YZnGaO4 in R3m, In substituting for Zn, 1 in 4 by PBEsol → length of lattice vector a 3.458 Å, cell parameter along the c axis 25.54 Å, mean distance between the dopant and its 4 nearest neighbours 2.135 Å, relative change in mean atomic volume 2.836 %
trigonal MoTiCN in P3m1, B-on-C substitution (B_{C}) (site 2 of 2), 1 of 8 replaced by PBEsol → substitutional energy 0.8 eV
cesium hexafluorobismuthate, thin film exposing the (11-20) face, around 8 angstroms thick, outermost fluorine swapped out for chlorine by PBEsol → ionization potential (IP) 8.4 eV
orthorhombic NiPtSi2 in Pmc21, Pd-on-Ni substitution (Pd_{Ni}), 1 of 8 replaced by r2SCAN → density of states within about 0.4 eV of the Fermi energy 0.248 states/eV per atom
SiO2 in I-4 by PBEsol → length of lattice vector a 8.771 Å, cell parameter along the c axis 5.025 Å
Zr2Co2In in P4/mbm by revPBE → density of states within about 0.4 eV of the Fermi energy 0.984 states/eV per atom
LaNiBN in P4/nmm, (001) surface, 22.1 Å film by PBEsol → specific surface energy 1.0 J m⁻²
WC-type NbN in P-6m2, (11-20) surface, 5.9 Å film by PBE → work function Φ 4.1 eV; vs experiment: NbN (phase not stated): work function = 3.92 eV
tetragonal TiZrSr2O6 in I4/m, Sb-on-Zr substitution (Sb_{Zr}), 1 of 4 replaced by PBEsol → length of lattice vector a 5.597 Å, cell parameter along the c axis 8.070 Å, relative change in mean atomic volume -0.304 %
rhombohedral BiLi2SbO6 in R3 by HSE06@PBE → theoretical bandgap energy 3.1 eV
orthorhombic AgIrRu2 in Pmmm, Pd-on-Ru substitution (Pd_{Ru}), 25% Pd doping by WC → density of states within about 0.4 eV of the Fermi energy 1.133 states/eV per atom
Si3H, 2D form, Cl substituted for the outermost H atoms by HSE06 → ionization potential (IP) 6.2 eV
monoclinic BiSbSeTe2 in Cm, (0 1 0) slab, film thickness 8.5 Å by PBEsol → conduction band minimum below the vacuum level 4.3 eV
tetragonal AlFeCo2 in P4/mmm, (1 1 0) slab, film thickness 4.0 Å by PBE → average nearest-neighbor distance 2.401 Å, vertical distance between the film's topmost and bottommost nuclei 2.450 Å, closest atom–atom distance 2.362 Å
monoclinic MoW3S6Se2 in Cm, 2D form, 1-layer slab by PBE+D3(BJ) → electron effective mass 0.49 m0
hexagonal WMo2Ti3Se12 in P-62m by PET-OMat-S (machine-learned potential) (remark: doubtful: it includes the strain energy of another functional's geometry) → E_form -0.8 eV atom⁻¹